Simulation summary

CaNiIr (Imma), V_Ca^0, Ca-rich; DFT-r2SCAN; formation energy: 2.62 eV
Pb2GeTe2Se2 (P2_1/m), (10-1) surface; r²SCAN+rVV10; ionization energy: 4.87 eV
Ag16Zn8CrSn7Te8S24 (Cm); r²SCAN+rVV10; bulk modulus: 59 GPa
NiIrSi (Pnma), (210) surface, treated as non-magnetic; DFT-r2SCAN; work function: 5.02 eV
Nd4Zr3TiO14 (R-3m), (10-11) surface; DFT-r2SCAN; surface energy: 1.13 J/m²
L21 TbPd2Sn; DFT-r2SCAN (remark: 4f moments left out); magnetic moment: 0.00 μB per atom
Co2AlSi2 (P-3m1); DFT-r2SCAN; magnetic moment: 0.00 μB per atom
Fe4Pt5 (I4/mmm); DFT-r2SCAN; volume: 14.2 Å³ per atom
Sc3SbTe3 (I4132), interstitial Si; r²SCAN+rVV10; change of the cell's net moment with one Si atom added: 0.00 μB
Hf4N5 (I4/m); DFT-r2SCAN; surface energy of the lowest termination of the easiest face: 1.40 J/m²; work function of the lowest termination of the easiest face: 2.75 eV
La2AgIn8 (P4/mmm), (100) surface; DFT-r2SCAN; surface energy: 0.75 J/m²
CdGaON (Pca21); DFT-HSE06; calculated band gap: 1.67 eV
Zr6As2O (C2/m); DFT-PBEsol; formation energy: -1.29 eV per atom
BiIn7Se20 (Cm), (100) surface; r²SCAN+rVV10 (remark: perhaps lowered by a distortion); surface energy: 0.18 J/m²
CaSiF6 (Fm-3m); DFT-r2SCAN; density: 2.49 g/cm³; energy above competing phases: -60 meV/atom; cohesive energy: 5.27 eV/atom; vs expt.: CaSiF6 (phase not stated): density 2.662 g/cm³ (290.7 K)
Dy3Rh2Ga9 (Immm); DFT-r2SCAN; shear modulus: 68 GPa; Young's modulus: 170 GPa
ThFeCo4Si3 (P4/mmm); DFT-r2SCAN; density: 8.32 g/cm³; energy above competing phases: 1 meV/atom; cohesive energy: 5.43 eV/atom; states at Fermi level: 0.36 per eV per atom
HfCrSi (Pnma), treated as non-magnetic; DFT-r2SCAN; bulk modulus: 188 GPa
CaSc2S4 (Pnma); DFT-r2SCAN; bulk modulus: 77 GPa
Ca6TiO8 (Fm-3m), ion: Cu, by: interstitial, directions: 1; a search for hops corrected in HSE06 (with a learned potential, which alone relaxed some or all structures); migration barrier for interstitial Cu along the easiest path, by HSE06: 3.26 eV
Ga2Si2O7 (P21/c); r²SCAN, with faces that a learned potential relaxed and DFT didn't; formation energy of a 5 nm particle, from slabs that a learned potential relaxed and DFT didn't: -2.453 eV per atom
BiGaO4 (I4_1md), (100) surface; r²SCAN+U+rVV10; surface energy: 1.11 J/m²
VCoAl (Cmcm), (131) surface; DFT-r2SCAN; work function: 4.66 eV
Li2GeVO5 (P4/nmm); r²SCAN+rVV10; shear modulus: 57 GPa; Young's modulus: 146 GPa